| Compound | Space group | Theory | Volume [Å³/atom] |
|---|---|---|---|
| TbTeF | P213 | r2SCAN | 22.5 |
| MoBO3 | P63/m | r²SCAN+U | 11.7 |